Simulation summary

Formula  Space group  Case  Theory  Result
Ge2SSe3  -  sheet  PBEsol  calculated electronic band gap 0.00 eV
MoRu  P-6m2, hexagonal  (11-20) slab, 6.9 Å thick film  BLYP  near-Fermi-level density of states (DOS, window half-width ≈ 0.2 eV) 1.166 states/eV per atom